Simulation summary

With optB86b-vdW, we obtain for Zr3Ta2HfN6 (space group #187) a density of states N(E) averaged over approximately EF ± 0.4 eV of 0.364 states/eV per atom. Calculations on Au7Pd (space group #225) with HSE yield a density of states N(E) averaged over approximately EF ± 0.2 eV of 0.223 states/eV per atom. With r²SCAN, we obtain for InCu2BTeSe3 (space group #1) a calculated band-gap energy of 0.85 eV. Calculations on Zr2CdN (space group #160) with vdW-DF2 yield a V/N of 18.8 Å³ per atom. With PET-MAD-S 1.6 (machine-learned potential), we obtain for InPd5 (space group #155) a compression modulus of 151 GPa. With GGA-PBEsol, we obtain for TaW2B2 (space group #127) a density of states N(E) averaged over approximately EF ± 0.2 eV of 0.483 states/eV per atom, a G_Hill of 190.1 GPa, a Young's modulus (Voigt–Reuss–Hill average) of 476.8 GPa, an elastic tensor component C11 of 592.5 GPa, an elastic tensor component C12 of 167.7 GPa and an elastic tensor component C13 of 209.1 GPa. With HSE, we obtain for SnMo2C (space group #187) a Debye temperature from elastic constants of 465.6 K. With SCAN, we obtain for Mg2CaSr3 (space group #123) a density of states N(E) averaged over approximately EF ± 0.2 eV of 0.950 states/eV per atom. With WC, we obtain for VHf2CN2 (space group #44) (remark: not the ground state; doubtful: it includes the strain energy of another functional's geometry) a ΔHf of -1.33 eV/atom. Calculations on Os4Si3Ge (space group #146) with HSE yield a V/N of 13.6 Å³ per atom. With v2-sregTM, we obtain for InGaPSb (space group R3m) (+3.6% uniaxial strain along [0001]) a density of states N(E) averaged over approximately EF ± 0.2 eV of 0.086 states/eV per atom. Calculations on Zr3MgN (space group #47) (-2.4% (100) biaxial strain) with HSE yield a lowest zone-center optical phonon frequency (negative if imaginary) of 156.4 1/cm.